Compound & Method & Remark & Result \\
\hline
amorphous Ge36Si27Te37 & r2SCAN with HSE06's shift & a learned potential made the glass; this method failed a lab check: Tauc gap, between like materials & theoretical Tauc gap 0.616 eV \\
melt-quenched amorphous Hf$_{0.57}$Al$_{0.26}$Ba$_{0.17}$O$_{1.05}$N$_{0.43}$ & r2SCAN with HSE06's shift & a learned potential made the glass & theoretical Tauc gap 3.80 eV; refractive index at 633 nm 2.096 \\
melt-quenched amorphous Hf$_{0.53}$La$_{0.38}$Zr$_{0.09}$O$_{0.98}$N$_{0.55}$ & r2SCAN with HSE06's shift & a learned potential made the glass & theoretical Tauc gap 3.50 eV; refractive index at 633 nm 2.320 \\
melt-quenched amorphous Al$_{2}$O$_{3}$-Ta$_{2}$O$_{5}$ (molar ratio 72:28) & r2SCAN with HSE06's shift & a learned potential made the glass & theoretical Tauc gap 5.22 eV; refractive index at 633 nm 1.817 \\
melt-quenched amorphous Al$_{0.5}$Ba$_{0.24}$Hf$_{0.18}$La$_{0.08}$O$_{1.03}$N$_{0.29}$ & r2SCAN with HSE06's shift & a learned potential made the glass & theoretical Tauc gap 4.03 eV; refractive index at 633 nm 1.923 \\
melt-quenched amorphous B$_{2}$O$_{3}$-SiO$_{2}$-Y$_{2}$O$_{3}$ (molar ratio 46.8:38.7:14.5) & r2SCAN with HSE06's shift & a learned potential made the glass & theoretical Tauc gap 6.94 eV; refractive index at 633 nm 1.616 \\
melt-quenched amorphous Al$_{2}$O$_{3}$-SiO$_{2}$ (molar ratio 55:45) & r2SCAN with HSE06's shift & a learned potential made the glass & theoretical Tauc gap 5.94 eV; refractive index at 633 nm 1.619 \\
amorphous Hf76Al12Zr12 oxide & r2SCAN with HSE06's shift & a learned potential made the glass & theoretical Tauc gap 5.40 eV; refractive index at 633 nm 2.085 \\
melt-quenched amorphous SrO-doped HfO$_{2}$ (18 mol% SrO) & r2SCAN with HSE06's shift & a learned potential made the glass & theoretical Tauc gap 5.37 eV; refractive index at 633 nm 2.025 \\
amorphous Ta80Hf14Al6 oxide & r2SCAN with HSE06's shift & a learned potential made the glass & theoretical Tauc gap 4.86 eV; refractive index at 633 nm 2.039 \\
melt-quenched amorphous Y$_{2}$O$_{3}$-La$_{2}$O$_{3}$-HfO$_{2}$ (molar ratio 29.1:28.3:42.5) & r2SCAN with HSE06's shift & a learned potential made the glass & theoretical Tauc gap 5.32 eV; refractive index at 633 nm 2.052 \\
amorphous Si21Sb20Te37Se22 & r2SCAN with HSE06's shift & a learned potential made the glass; this method failed a lab check: Tauc gap, between like materials & theoretical Tauc gap 1.28 eV \\
melt-quenched amorphous In$_{2}$O$_{3}$-SiO$_{2}$-SnO$_{2}$ (molar ratio 34.2:34.9:30.9) & r2SCAN with HSE06's shift & a learned potential made the glass & theoretical Tauc gap 2.84 eV; refractive index at 633 nm 1.917 \\
amorphous Si66Al34 oxide & r2SCAN with HSE06's shift & a learned potential made the glass & theoretical Tauc gap 6.35 eV; refractive index at 633 nm 1.500 \\
amorphous Si95Mg5 oxide & r2SCAN with HSE06's shift & a learned potential made the glass & theoretical Tauc gap 7.61 eV; refractive index at 633 nm 1.469 \\
melt-quenched amorphous Al$_{0.54}$La$_{0.46}$O$_{1.29}$N$_{0.14}$ & r2SCAN with HSE06's shift & a learned potential made the glass & theoretical Tauc gap 4.45 eV; refractive index at 633 nm 1.928 \\
melt-quenched amorphous TiO$_{2}$-Al$_{2}$O$_{3}$-SiO$_{2}$ (molar ratio 80.2:9.9:9.9) & r2SCAN with HSE06's shift & a learned potential made the glass & theoretical Tauc gap 4.19 eV; refractive index at 633 nm 2.184 \\
melt-quenched amorphous Ta$_{2}$O$_{5}$-HfO$_{2}$ (molar ratio 48.1:51.9) & r2SCAN with HSE06's shift & a learned potential made the glass & theoretical Tauc gap 4.77 eV; refractive index at 633 nm 2.081 \\
melt-quenched amorphous Sb$_{32}$As$_{27}$Te$_{27}$S$_{14}$ & r2SCAN with HSE06's shift & a learned potential made the glass; this method failed a lab check: Tauc gap, between like materials & theoretical Tauc gap 0.609 eV \\
melt-quenched amorphous La$_{2}$O$_{3}$-SiO$_{2}$ (molar ratio 51.5:48.5) & r2SCAN with HSE06's shift & a learned potential made the glass & theoretical Tauc gap 5.62 eV; refractive index at 633 nm 1.914 \\
amorphous Si57B28Ba15 oxynitride with 36% N & r2SCAN with HSE06's shift & a learned potential made the glass & theoretical Tauc gap 5.05 eV; refractive index at 633 nm 1.676 \\
melt-quenched amorphous Si$_{0.51}$Y$_{0.19}$Mg$_{0.18}$Al$_{0.12}$O$_{1.25}$N$_{0.27}$ & r2SCAN with HSE06's shift & a learned potential made the glass & theoretical Tauc gap 5.13 eV; refractive index at 633 nm 1.746 \\
amorphous Al74Sr15Zr11 oxide & r2SCAN with HSE06's shift & a learned potential made the glass & theoretical Tauc gap 5.75 eV; refractive index at 633 nm 1.735 \\
melt-quenched amorphous Zr$_{0.88}$Hf$_{0.12}$O$_{2}$ & r2SCAN with HSE06's shift & a learned potential made the glass & theoretical Tauc gap 4.98 eV; refractive index at 633 nm 2.218 \\
melt-quenched amorphous La$_{2}$O$_{3}$-SiO$_{2}$-HfO$_{2}$ (molar ratio 47.1:29.4:23.5) & r2SCAN with HSE06's shift & a learned potential made the glass & theoretical Tauc gap 5.56 eV; refractive index at 633 nm 1.975 \\
melt-quenched amorphous ZrO$_{2}$-SiO$_{2}$-HfO$_{2}$-Y$_{2}$O$_{3}$ (molar ratio 42.7:29.2:24:4.2) & r2SCAN with HSE06's shift & a learned potential made the glass & theoretical Tauc gap 5.45 eV; refractive index at 633 nm 1.948 \\
melt-quenched amorphous Te$_{67}$Ge$_{20}$Sb$_{13}$ & r2SCAN with HSE06's shift & a learned potential made the glass; this method failed a lab check: Tauc gap, between like materials & theoretical Tauc gap 0.357 eV \\
melt-quenched amorphous Y$_{2}$O$_{3}$-Al$_{2}$O$_{3}$-ZrO$_{2}$-HfO$_{2}$ (molar ratio 58.8:9.2:16.8:15.1) & r2SCAN with HSE06's shift & a learned potential made the glass & theoretical Tauc gap 5.46 eV; refractive index at 633 nm 1.993 \\
melt-quenched amorphous Ge$_{50}$Te$_{27}$Ga$_{15}$Se$_{8}$ & r2SCAN with HSE06's shift & a learned potential made the glass; this method failed a lab check: Tauc gap, between like materials & theoretical Tauc gap 0.530 eV \\
melt-quenched amorphous Te$_{64}$Ge$_{30}$As$_{6}$ & r2SCAN with HSE06's shift & a learned potential made the glass; this method failed a lab check: Tauc gap, between like materials & theoretical Tauc gap 0.630 eV \\
melt-quenched amorphous Si$_{0.66}$Ca$_{0.34}$O$_{1.49}$N$_{0.11}$ & r2SCAN with HSE06's shift & a learned potential made the glass & theoretical Tauc gap 6.18 eV; refractive index at 633 nm 1.608 \\
melt-quenched amorphous HfO$_{2}$-TiO$_{2}$-SiO$_{2}$-Ta$_{2}$O$_{5}$ (molar ratio 62.8:22:10.5:4.7) & r2SCAN with HSE06's shift & a learned potential made the glass & theoretical Tauc gap 4.31 eV; refractive index at 633 nm 2.099 \\